Computed values

Compound; Space group; Case; Theory; Result
Ca2Ti3O8; C2/m; -; the study of doping limits (r2SCAN, against HSE06's band edges); "n-type doping limit below the conduction-band bottom -0.32 eV; p-type doping limit above the valence-band top 1.75 eV"
NaCaSiO3(OH); P2_1; -; hybrid DFT (HSE06); calculated least direct gap 6.29 eV
scandium arsenide (ScAs); P6_3/mmc; (10-10)-oriented surface; DFT (r2SCAN); surface energy 1.12 J/m²
CaYAlO4; I4mm; (100) surface; DFT (r2SCAN); surface energy 1.39 J/m²